With r²SCAN, we obtain for Be substituting for N ($\mathrm{Be_{N}}$) in tetragonal TiTaN$_2$ (I4$_1$/amd, No. 141) (chemically ordered alloy) a Bader charge of Be of 0.06 e, a magnetic moment of Be of 0 μB, a relaxation volume of 6.0 Å³, a shortest Be-Ti distance of 2.14 Å and a shortest Be-Ta distance of 2.17 Å.